First-principles data

Na₄SnO₃ (Cc); r²SCAN; theoretical Eg 2.13 eV
La₂CoSi (R3m); r²SCAN; net magnetic moment μ 0.00 μB/atom
Ge2V2O7 (C2/c); r2SCAN+DMFT at 600 K, paramagnetic; maximum DMFT instantaneous local moment √⟨m_z²⟩ 2.15 μ_B; maximum persistent local magnetic moment along one axis in the paramagnetic state (DMFT) 1.96 μ_B; PM-phase electronic gap within DMFT 2.12 eV
Ca₃Al₂Ge₃O₁₂ garnet; r²SCAN; atomic volume 11.1 Å3/atom